Calculated properties

With r2SCAN meta-GGA, we obtain for Zr4Rh2N [Fd-3m, no. 227] (ISPIN = 1) a density of 8.16 g/cm³, a cohesive energy of 6.60 eV/atom and a states at Fermi level of 0.883 per eV per atom.
Calculations on a neutral Ni vacancy (VNi) in ZrNiIr [P63/mmc, no. 194] with r2SCAN meta-GGA yield a change of the net moment by a vacancy of 0.00 μB.
Calculations on HgZn3O4 [Pm, no. 6] with r2SCAN meta-GGA yield a calculated least direct gap of 0.09 eV.
With HSEsol, we obtain for Cs12Pb11MgBr24Cl12 [C2/m, no. 12] a formation energy of -1.50 eV/atom.
Calculations on As at an interstitial site (As_i) in Sc5S7 [C2/m, no. 12] with r2SCAN meta-GGA yield a binding energy of one added As atom of -2.51 eV, a volume that one added As atom takes up of 30.3 Å³ and a change of the cell's net moment with one As atom added of 0.00 μB.
With r2SCAN meta-GGA, we obtain for B19 NbPt (remark: the magnetic order is undecided) a magnetic moment of 0.00 μB/atom.
With r2SCAN+rVV10, we obtain for In4Sb2S9 [P21/m, no. 11] a formation energy of -0.62 eV/atom.
Calculations on a (023) slab of Y3Mg2Pd3 [Cmcm, no. 63] with r2SCAN meta-GGA yield a surface energy of 1.03 J/m2.
With a calculation of Ce³⁺'s light (r2SCAN+U ΔSCF and a learned potential's force constants), we obtain for NaSr3TaO6 [R-3c, no. 167] a width of each of Ce³⁺'s two emission bands at 300 K of 247 meV.
Calculations on a (001) slab of MnPd3Ge2 [Pnma, no. 62] with r2SCAN meta-GGA yield a work function of 4.87 eV.
Calculations on suolunite (Ca2Si2O5(OH)2·H2O) [Fdd2, no. 43] with r2SCAN+U ΔSCF, scaled to measurement yield an estimated energy of Ce³⁺'s lowest 4f-5d absorption of 3.94 eV.
Calculations on HfNbN2 [P4/mmm, no. 123] with r2SCAN meta-GGA yield a bulk modulus of 300 GPa.
Calculations on a (301) slab of Ni3B [Pnma, no. 62] (ISPIN = 1) with r2SCAN+rVV10 yield a work function of 5.08 eV.
With r2SCAN+rVV10, we obtain for Ag2HgSnTe3S [P1, no. 1] a magnetic moment of 0.00 μB/atom.
With r2SCAN meta-GGA, we obtain for a (010) slab of Na2AgF4 [P21/c, no. 14] a surface energy of 0.34 J/m2.
With G0W0@r2SCAN, we obtain for Sr3SbBO3 [P63/mmc, no. 194] a calculated band gap by G0W0 of 3.69 eV.
Calculations on a (10-11) slab of Nb2Be17 [R-3m, no. 166] with r2SCAN meta-GGA yield a surface energy of 2.69 J/m2.
Calculations on a (101) slab of K3Nb(O2)4 [I-42m, no. 121] with r2SCAN meta-GGA (remark: may be polar) yield a surface energy of 0.62 J/m2.
Calculations on La2IrGe2 [C2/m, no. 12] with r2SCAN meta-GGA yield a volume of 23.9 Å³/atom.
With r2SCAN+rVV10, we obtain for LiSc3O4 [I4/mmm, no. 139] a magnetic moment of 0.00 μB/atom.
With HSE06 hybrid DFT, we obtain for MnSb2O6 [P321, no. 150] (element: Cu) a mean binding energy of Cu in the voids of -1.35 eV, a swelling on filling with Cu of 24.3 % and a calculated band gap once filled with Cu of 1.48 eV.
Calculations on Sr2GeS4 [Ama2, no. 40] with r2SCAN meta-GGA yield an electrons' distance to the next band at their edge of 0.65 eV, a holes' least distance to the next band, among the states near their edge of 0.00 eV, a hole mass in the lightest direction of 1.51 mₑ, a hole mass in the heaviest direction of 3.15 mₑ, a distance from the holes' edge to the other spin's of 0.00 eV and a holes' distance to the next band at their edge of 0.09 eV.
Calculations on Ti2TaGe2 [P4/mbm] with r2SCAN meta-GGA yield a bulk modulus of 163 GPa.
Calculations on Hf5ZrN6 [P3m1, no. 156] with r2SCAN meta-GGA yield a magnetic moment of 0.00 μB/atom.